Calculations on the (100) surface of Nb4CrN5 [I4/m] (3.4 Å film) with HSE06 (remark: doubtful) yield a total magnetic moment per atom of 0.30 μB per atom.
Calculations on the (110) surface of Mg5Zr4 [I4/mmm] (13.9 Å film) with r2SCAN+SOC yield an E_vac − E_F of 3.74 eV.